First-principles data

Task: estimate the rev-vdW-DF2 result for the band of the W-F stretch of F bonded to W (one mode per cell) at the reacting site after the step WF6 → WF5* + F* on clean Mo(110) (1.1 nm² cell) (remark: not checked against measurements; the product may have lower forms).
Answer: integrated IR absorption intensity per cell, polarised along the surface normal 110 km/mol